{"compound": "La6CoAg2", "space_group": "P21/c", "method": "r2SCAN meta-GGA", "free-carrier plasma frequency [eV]": 1.91, "root mean square (RMS) electron velocity on the Fermi surface [×10⁵ m/s]": 2.19, "interconnect figure of merit ρλ [×10⁻¹⁶ Ω m²]": 31.8, "smallest principal plasma frequency [eV]": 1.78, "plasma frequency along the direction where it is highest [eV]": 2.01, "best-axis ρλ [×10⁻¹⁶ Ω m²]": 28.9}
{"compound": "Rh3Ir4Pt2", "space_group": "C2/m", "method": "r2SCAN meta-GGA", "free-carrier plasma frequency [eV]": 6.63, "root mean square (RMS) electron velocity on the Fermi surface [×10⁵ m/s]": 4.57, "interconnect figure of merit ρλ [×10⁻¹⁶ Ω m²]": 5.52, "smallest principal plasma frequency [eV]": 6.13, "plasma frequency along the direction where it is highest [eV]": 6.97, "best-axis ρλ [×10⁻¹⁶ Ω m²]": 5.03}
{"compound": "TaVAl2", "space_group": "I4/mmm", "method": "r2SCAN meta-GGA", "free-carrier plasma frequency [eV]": 4.82, "root mean square (RMS) electron velocity on the Fermi surface [×10⁵ m/s]": 5.35, "interconnect figure of merit ρλ [×10⁻¹⁶ Ω m²]": 12.5, "smallest principal plasma frequency [eV]": 4.15, "plasma frequency along the direction where it is highest [eV]": 5.94, "best-axis ρλ [×10⁻¹⁶ Ω m²]": 9.14}
{"compound": "Mg2Au3Bi", "space_group": "P4/mmm", "method": "r2SCAN meta-GGA", "free-carrier plasma frequency [eV]": 6.91, "root mean square (RMS) electron velocity on the Fermi surface [×10⁵ m/s]": 10.1, "interconnect figure of merit ρλ [×10⁻¹⁶ Ω m²]": 10.8, "smallest principal plasma frequency [eV]": 6.38, "plasma frequency along the direction where it is highest [eV]": 7.16, "best-axis ρλ [×10⁻¹⁶ Ω m²]": 10.2}